Simulation summary

[r²SCAN] rutile GeO2 (space group P42/mnm), Au on Ge's site, net spin 1 μB at charge 0 and 2 μB at charge -1 (remark: such energies were too low in their lab check): vertical optical transition energy for electron ionization at q = -1 = 1.58 eV, vertical emission energy for radiative hole capture at charge state -1 = 0.92 eV
[r²SCAN] amorphous In-Ga-Zn oxide (In:Ga:Zn = 1:1:4), O atom (bonded to 2 In and 2 Zn; 3.31 Å from the defect) at an O vacancy (charge +2; the missing O was bonded to 2 In and 2 Zn; nearest metals Zn at 2.2 Å, Zn at 2.2 Å, Ga at 2.7 Å, In at 2.8 Å and In at 2.9 Å) (remark: such values missed their lab check; a learned potential made the glass): oxygen-17 quadrupolar coupling C_Q = 2.19 MHz, electric field gradient asymmetry parameter = 0.86
[GGA-PBEsol] α-cristobalite SiO₂(101) at a coverage of 4.9 NH₂ nm⁻², band of the rock of CH3 bonded to C (mixed with the C-C stretch of CH3 bonded to C; the 2nd highest in wavenumber of 3 such; 3 modes per cell) at the reacting site after the step N-H* + Hf(NEtMe)4 → N-Hf(NEtMe)3* + HNEtMe, 1.6 nm² cell (remark: not checked against measurements; one of several forms of this termination; the product may have lower forms; rough, from few k-points): in-plane IR intensity per cell (x + y) = 16 km/mol
[optB88-vdW//rev-vdW-DF2] CH₃CCHC(CH₃)O* on Al/Ru-terminated RuAl(110) (remark: the same calculation in rev-vdW-DF2 missed its lab check): formation energy relative to CH₄(g), H₂O(g) and H₂(g) = 3.60 eV
[HSE06 on r2SCAN geometries] amorphous indium gallium zinc oxide with an atomic ratio of In:Ga:Zn = 2:2:1, In atom (bonded to 5 O; 2.62 Å from the defect) at interstitial H (charge -1; as a hydroxyl; nearest metals In at 2.6 Å, Ga at 2.7 Å, In at 2.8 Å, Ga at 2.8 Å and In at 2.8 Å) (remark: such values missed their lab check, which had only other elements; a learned potential made the glass; metals trap two of the electrons, and in HSE06 such forms are almost never as stable as charge +1; includes a lasting rearrangement of the glass): ¹¹⁵In quadrupole coupling C_Q (eQV_zz/h) = -316 MHz
[optB88-vdW//rev-vdW-DF2] reaction Ti(CH3)2Cp2* → Ti(CH2)(CH3)Cp2* + H* on Si/Ti-terminated C54-TiSi2(131) (axes a < b < c) (remark: this method puts whole depositions too far uphill; an adsorbate's ring lies on the surface, and has nearly left its metal): reaction energy relative to isolated adsorbed species, without coadsorbate interactions = 0.08 eV
[PBEsol on HSE06 geometries] monoclinic hafnium dioxide (space group P2₁/c), sulfur–copper complex (S(O)–Cuᵢ), charge 0, spin 1/2, on the O site with 3 Hf at a mean 2.08 Å, about C1 symmetry, nucleus: Cu with 2 O at 1.98 to 2.31 Å, 1 S at 2.20 Å and 4 Hf at 2.65 to 2.84 Å, part of the defect and with the most spin (remark: this charge is never the stable one): spin density integrated over the atom's Voronoi cell = 0.260 electrons
[harmonic transition-state theory on rev-vdW-DF2] the reaction CH3CH(CH3)OH* → CH3CH(CH2)OH* + H* on Rh(111) precovered with 3.0 CH2CHCH2 per nm², 1.01 nm² cell (remark: this method missed its lab check on clean surfaces' barriers; may be too fast, as any rise to the separated fragments isn't counted): base-10 logarithm of the forward reaction rate constant in s⁻¹ at 200 °C = 4.6, base-10 logarithm of the forward reaction rate constant in s⁻¹ at 300 °C = 5.9, base-10 logarithm of the forward reaction rate constant in s⁻¹ at 400 °C = 6.9
[LAK ΔSCF on r2SCAN geometries] metal-insulator-metal stack (amorphous Al₂O₃, Mo(110) electrodes, O excess of 6.2 atoms/nm²), Mo atom (bonded to 1 C at 2.18 Å, 1 O at 2.47 Å and 6 Mo at 2.54 to 3.19 Å; bonded to the added C; in the electrode's outer plane) at interstitial C (in the electrode's outer plane) in a stack (remark: atoms' shifts narrowly missed their lab check; one small model of the interface; the stack has a lower, rebuilt form; includes a wider rearrangement of the stack): Mo 3d BE shift vs. the same atom without the defect = -0.08 eV
[r2SCAN+rVV10] F adsorbed on clean Ir(100), coverage 27.2 nm⁻², removal of one surface atom as IrF2(g), 1.18 nm² cell (remark: not checked against measurements; a rebuilt layer, which a real surface needn't reach; an upper bound): lowest-energy removal cost among the sites examined, any ligands taken off the surface = 3.36 eV
[RPBE//rev-vdW-DF2] C₂H₅* → CH₃* + CH₂* on Al-terminated Ni₂Al₃(101̄1) (remark: not checked against measurements): reaction energy relative to isolated adsorbed species, without coadsorbate interactions = -0.45 eV
[DD-PBE0 on HSE06 geometries] zinc-blende gallium(III) arsenide, tungsten dopant on a gallium site (W(Ga)), charge 0, spin 1/2, about D2d symmetry, nucleus: W with 4 As at 2.45 Å, part of the defect and with the most spin (remark: the ground state is unsure): spin density integrated over the atom's Voronoi cell = 0.766 electrons